compound  case  theory  Ir-F distance in the transition state (breaking bond) [Å]  magnitude of the transition state's imaginary frequency (rigid slab) [cm-1]  net Bader charge on the adsorbate in the transition state [e]  zero-point correction to the forward barrier [eV]
loss of one F atom from adsorbed IrF6 to the Ir(111) surface, leaving IrF5* and F*, at an oxygen precoverage of 7.8 atoms per nm²  supercell area of 1.03 nm²  rev-vdW-DF2  2.68  98  -1.28  0.00